C14H12N4O5 [P-1] was studied in r2SCAN+rVV10, where its cell volume per atom equals 10 Å³ per atom. Li3CeAs2 [P-3m1] was studied in r²SCAN, where its cell volume per atom equals 19 Å³ per atom. Y6GeS5 [C2/m] was studied in r²SCAN, where its cell volume per atom equals 22 Å³ per atom. ZrCuAu2Zn2 [P-3m1] was studied in r²SCAN, where its cell volume per atom equals 16 Å³ per atom.